{"formula": "hexagonal La2O3", "sg": "P-3m1", "case": "H_i center, charge +1, Cs symmetry, local vibrational mode: the 3rd highest of 3, a bend or wag of H across its bond to O", "xc": "PBEsol at r²SCAN's lattice", "remark": "its lab check passed, but had no case like this; the structure may be metastable in r2SCAN; may lie within the host's longitudinal optical band", "harmonic vibrational frequency [cm^-1]": 638}
{"formula": "4H-SiC", "case": "Fe_i center, N↑ − N↓ equivalent to 3 μB at q = +1 and 2 μB at q = 0, higher-lying local minimum at q = +1", "xc": "DD-r²SCAN + one-dimensional multiphonon theory with HSE06 coupling", "remark": "from an extrapolated curve; other routes probably dominate; such values missed their lab check badly, and real capture can be far faster", "direct multiphonon electron capture cross-section at 300 K, charge state +1 [cm²]": 6.1e-21, "σp (direct multiphonon, 300 K, q = 0) [cm²]": 2.1e-23}
{"formula": "gaseous SiMe2F⁻", "case": "singlet, anion of: fluorodimethylsilicon", "xc": "ωB97X-D3(BJ)", "Hirshfeld charge on Si [e]": -0.14, "Hirshfeld group charge of each methyl ligand [e]": -0.28, "Hirshfeld charge on F [e]": -0.30}
{"formula": "the reaction CH2CH(CH2)O* + O* → CH2CH(CH)O* + OH* on Ir(111)", "xc": "rev-vdW-DF2", "remark": "this method missed its lab check", "ETS − EIS, with the reactants adsorbed separately as the initial state [eV]": 1.30}